First-principles data

According to r2SCAN+rVV10+SOC, CoSn2 (cobalt distannide) [Fm-3m, No. 225] (+0.5% biaxial strain in the (001) plane) has a density of states N(E) averaged over approximately E_F ± 0.2 eV of 0.543 states/eV per atom, a Fermi velocity averaged over the Fermi surface of 5.865 10⁵ m/s, an E_strained − E_unstrained of 0.570 meV atom⁻¹ and an average of the two in-plane principal stresses (tension taken as positive) of 0.986 GPa.